Calculated properties

Na<sub>2</sub>Ag<sub>2</sub>NiCl<sub>6</sub> (space group No. 12) by r2SCAN+U+rVV10 shifted to the HSE06 gap -> static index of refraction (electronic only) 1.85, high-frequency dielectric constant 3.41, refractive index at a wavelength of 589 nm 1.89, long-wavelength Δn 0.046, birefringence Δn at 589 nm 0.068, V-number 24
Ge<sub>2</sub>VO<sub>6</sub> (space group No. 15) by r2SCAN+U shifted to the HSE06 gap -> static index of refraction (electronic only) 1.91, high-frequency dielectric constant 3.65, refractive index at a wavelength of 589 nm 1.97, long-wavelength Δn 0.093, birefringence Δn at 589 nm 0.099, V-number 14